Computed values

The (010) surface of SiTe [Cmc21] was studied in r²SCAN+rVV10, where its semilocal electron affinity χ = E_vac − EC equals 4.07 eV and its ionization potential (semilocal DFT) equals 4.71 eV. A neutral N vacancy in MgTi3N4 [C2/m] was studied in r2SCAN, where its total magnetic moment change ΔM upon vacancy formation equals 0.00 Bohr magnetons. Within r2SCAN, Pt3Cu4 [R-3] is found to have a net magnetic moment μ of 0.0 Bohr magnetons per atom. MgMnTe2 [P-3m1] was studied in HSEsol, where its net magnetic moment μ equals 0.0 Bohr magnetons per atom.